Compound & Space group & Method & Isochoric specific heat capacity (298 K) [J/g·K] \\
\hline
antifluorite Li$_2$Se & Fm-3m, no. 225 & r2SCAN & 0.701 \\
Ba$_2$As$_6$O$_{11}$ & P1, no. 1 & r2SCAN & 0.416 \\
CsGdZnTe$_3$ & Cmcm, no. 63 & r2SCAN+rVV10 & 0.198 \\
Sr$_5$As$_2$P$_6$ & C2/m, no. 12 & r2SCAN+rVV10 & 0.384 \\
Sc$_4$C$_3$ & I-43d, no. 220 & r2SCAN & 0.635 \\
CuFeF$_6$ & R-3, no. 148 & r2SCAN+U & 0.702 \\
Mn(N$_2$H$_4$)(SO$_4$) & Pccn, no. 56 & r2SCAN & 0.830 \\
Gd$_2$GeO$_5$ & Pnma, no. 62 & r2SCAN & 0.333 \\
FeUO$_4$ & Pca2$_1$, no. 29 & r2SCAN+U & 0.341 \\
LaOS & Cmce, no. 64 & r2SCAN & 0.351 \\
Na2Ti3Cl8 & C2/m & r2SCAN+U & 0.643 \\
SrB4O7 & Pmn21 & r2SCAN & 0.628 \\
ordered Sr$_{0.2}$Ca$_{0.8}$Se & C2/m, no. 12 & r2SCAN+rVV10 & 0.371 \\
Ba$_2$Cu$_2$Cd$_2$S$_5$ & C2/m, no. 12 & r2SCAN & 0.329 \\
ordered AgTe$_{0.5}$S$_{1.5}$ & Cc, no. 9 & r2SCAN & 0.320 \\
ordered Hg$_{0.5}$Zn$_{0.5}$S & P-4m2, no. 115 & r2SCAN & 0.279 \\
Ag$_2$BiAlS$_4$ & Pmn2$_1$, no. 31 & r2SCAN & 0.315 \\
Ba$_3$Co$_2$RuO$_9$ & Cm, no. 8 & r2SCAN+U & 0.383 \\
La$_2$TeF$_4$ & R-3m, no. 166 & r2SCAN & 0.332 \\
Ag$_2$F$_3$ & C2/c, no. 15 & r2SCAN & 0.420 \\
ordered Mg$_{0.5}$Zn$_{0.5}$S & Pmn2$_1$, no. 31 & r2SCAN & 0.576 \\
ordered Ba$_{0.5}$Sr$_{0.5}$O & R-3m, no. 166 & r2SCAN & 0.357 \\
NaCrGe2O6 & C2/c & r2SCAN+U & 0.574 \\
RbTaWO$_6$ & Ima2, no. 46 & r2SCAN & 0.315 \\
NaCd$_2$Zn$_2$P$_3$ & R-3m, no. 166 & r2SCAN & 0.394 \\
Ga$_5$As$_3$Se$_3$ & Pmm2, no. 25 & r2SCAN+rVV10 & 0.316 \\
SmMnSbO & P4/nmm, no. 129 & r2SCAN & 0.264 \\
AuSiP & R3m, no. 160 & r2SCAN & 0.247 \\
BiScS$_3$ & R3c, no. 161 & r2SCAN & 0.330 \\
CsBrF$_4$ & Immm, no. 71 & r2SCAN & 0.463 \\
Ba$_4$SnP$_4$ & P4$_2$/nmc, no. 137 & r2SCAN+rVV10 & 0.270 \\
NaZnPO$_4$ & P2$_1$/c, no. 14 & r2SCAN & 0.664 \\